{"formula": "Y4Ni3ZrO14", "sg": "No. 53", "case": "(101)-oriented surface, nonmagnetic calculation", "xc": "r2SCAN+U", "remark": "may be polar", "γ_surf [J m⁻²]": 1.41}
{"formula": "TlFeOF2", "sg": "P4/mmm", "case": "(100) surface", "xc": "r2SCAN+U", "γ_surf [J m⁻²]": 0.32}
{"formula": "Ga3GeO6", "sg": "No. 206", "case": "(111)-oriented surface", "xc": "DFT (r2SCAN)", "remark": "perhaps lowered by a distortion", "γ_surf [J m⁻²]": 0.10}
{"formula": "CuB3SeS3", "sg": "No. 12", "case": "(001)-oriented surface", "xc": "DFT (r2SCAN)", "remark": "may be polar", "γ_surf [J m⁻²]": 0.34}